DFT results

DFT-PBEsol gives neutral antisite Se on the Te sublattice in CuTa4Te4Se4 in F-43m (supercell size: 52 atoms, reference: pure elements) a formation energy of -0.4 eV. r2SCAN+SOC predicts that a neutral Zn vacancy in SrZn3Ga2 in P6/mmm (36-atom cell, from the pure elements) (remark: doubtful: it includes the strain energy of another functional's geometry) has a formation energy of 0.6 eV. DFT-r2SCAN gives neutral antisite Rh on the Al sublattice (site 5 of 6) in Al6RhIr3 in P3m1 (supercell size: 30 atoms, reference: pure elements) a formation energy of 2.3 eV. DFT-PBEsol gives the neutral Ti vacancy in Al3TiZr2 in P63/mmc (supercell size: 36 atoms, reference: pure elements) a formation energy of 1.2 eV. SevenNet-0 (machine-learned potential) predicts that the neutral Ge vacancy (next to 1 Ni and 6 Pt) in NiPt4RuGe4 in Amm2 (supercell size: 30 atoms, reference: pure elements) has a formation energy of 1.6 eV. optB88-vdW predicts that the neutral C vacancy (site 1 of 2) in VTi3C3 in Cmcm (supercell size: 28 atoms, reference: pure elements) (remark: doubtful: it includes the strain energy of another functional's geometry) has a formation energy of 2.5 eV. PET-OMat-S (machine-learned potential) gives a neutral As vacancy in Y4BiAsTe2 in P2/m (32-atom cell, from the pure elements) a formation energy of 4.1 eV. OFR2 predicts that a neutral Mg-on-Rh antisite (next to 4 In and 4 Mg) in Mg2Rh3In in Cmmm (54-atom cell, from the pure elements) (remark: doubtful: it includes the strain energy of another functional's geometry) has a formation energy of 0.3 eV. DFT-PBEsol gives the neutral F vacancy (4-fold site) in LuFr3F6 in I4/m (supercell size: 30 atoms, reference: pure elements) a formation energy of 6.1 eV. MS-B86bl predicts that neutral antisite Zn on the Sn sublattice (site 2 of 3) in Sn4Zn3CaSr2 in P-4m2 (supercell size: 30 atoms, reference: pure elements) (remark: doubtful: it includes the strain energy of another functional's geometry) has a formation energy of 0.4 eV. r2SCAN+rVV10 gives a neutral Pt interstitial in Al3PtY3Ge2 in P-62m (supercell size: 27 atoms, reference: pure elements) a formation energy of 1.9 eV. DFT-PBEsol gives the neutral Al vacancy (site 1 of 2) in Al3Fe4V in P4/mmm (supercell size: 32 atoms, reference: pure elements) a formation energy of 3.5 eV. SevenNet-l3i5 (machine-learned potential) gives neutral antisite Al on the Mg sublattice in Al2InMgSr in Imm2 (supercell size: 25 atoms, reference: pure elements) a formation energy of -0.1 eV. MS2 predicts that neutral antisite Al on the Si sublattice in AlNaSi in P4/nmm (supercell size: 24 atoms, reference: pure elements) (remark: doubtful: it includes the strain energy of another functional's geometry) has a formation energy of 0.7 eV. SevenNet-0 (machine-learned potential) predicts that the neutral Pd vacancy in Pd2V3 in I4/mmm (25-site supercell, μ_V at the V-rich limit) has a formation energy of 1.4 eV. DFT-PBEsol gives a neutral S vacancy (site 3 of 3) in Na2Ga2GeS6 in Fdd2 (44-atom cell, from the pure elements) a formation energy of 1.6 eV.